## In2AsN (space group P4/mmm)
RPA@r2SCAN results
remark: doubtful: the cell and its end members may not have kept one structure
energy of mixing from InN and InAs in the Fm-3m structure: 478.3 meV/atom